| Formula | System | Functional | Remark | Result |
|---|---|---|---|---|
| threefold-coordinated O with a dangling bond (bonded to three Hf) near the a-HfO2/monolayer-WS2 interface | 1.4 Å into the amorphous HfO2 from interface 2, total charge 0, reaction: O-H + H′2 → O-H′ + HH′ | r2SCAN+rVV10 | one path at one site in one model; more than one step, with one saddle converged; not checked against measurements | E_a,fwd 1.00 eV; E_a,rev 1.00 eV |
| amorphous HfO2 with 6.7×10¹⁴ OH/cm² | reaction [C5H7O2]* + HfCp(NMe2)3 → NMe2* + [C5H7O2]Hf(C5H5)(NMe2)2* (HfCp(NMe2)3 = (cyclopentadienyl)tris(dimethylamido)hafnium) at a full inhibitor layer of acetylacetone (enol) (bound by Hacac + OH* → C5H7O2* + H2O; 3.3 per nm²), less one molecule per cell,, surface cell area 1.19 nm², p = 10 Pa | transition-state theory on r2SCAN+rVV10 | not checked against measurements; a higher saddle may lie on the way; from a constrained structure, not a true saddle; one patch of a glass that a learned potential made; with estimated vibrations | log10 of the forward prefactor in s⁻¹ at 250 °C, with the adsorbed state as the initial state 10.6; log10 of the forward rate constant from the adsorbed state (s⁻¹) at 250 °C -13.4 |
| Si–C bond cleavage in the SiC or SiCO cluster model Si(CH2SiH3)2F-CH2SiH3 by F⁻ in aqueous solution | associative attack at 1 molar etchant, with 3 more water molecules included explicitly | PBE0-D3(BJ)/SMD//B3LYP-D4 | this method missed its lab check | G(reactant complex) − G(separated reactants) at 25 °C 33.3 kJ/mol; Gibbs energy of activation Δ‡G for TS1 measured from the isolated reactants (formation of the Si-F bond, 25 °C) 46.1 kJ/mol; ΔG(separated reactants → intermediate adduct) at 25 °C 45.1 kJ/mol; ΔG(25 °C) for separated reactants → TS2 (2 H transfers accompanying Si–C cleavage) 162.3 kJ/mol; ΔG_PC relative to isolated reactants (T = 25 °C) -36.0 kJ/mol |
| gas-phase reaction Cu(OtBu) → Cu + OtBu | - | a collision-limit estimate on PBE0-D3(BJ) | not checked against measurements | log10 of the upper limit to the high-pressure-limit rate constant (s⁻¹) at 200 °C -9.7; log10 of the upper limit to the high-pressure-limit rate constant (s⁻¹) at 300 °C -5.1; log10 of the upper limit to the high-pressure-limit rate constant (s⁻¹) at 400 °C -1.9 |